Simulation summary

Compound & Space group & Case & Functional & Remark & Result \\
\hline
Cs$_2$H$_6$Si & No. 225 & - & PET-OMAD-S (machine-learned potential) & without LO-TO splitting & top zone-centre optical mode 1735 cm^-1 \\
Ag$_2$AlGaO$_4$ & No. 164 & - & PBEsol & - & elastic tensor component C$_{33}$ 467.9 GPa; elastic tensor component C$_{44}$ 17.84 GPa; ν$_{VRH}$ 0.346 \\
O$_4$SnZr & No. 113 & 2:2 superlattice & GW (G0W0 from r2SCAN) & - & calculated band gap 4.6 eV \\
PdS$_4$SeSn$_2$Te & No. 1 & - & r2SCAN+D3(BJ) & - & lowest ω$_{opt}$(Γ) (< 0 if imaginary) 63.71 cm^-1 \\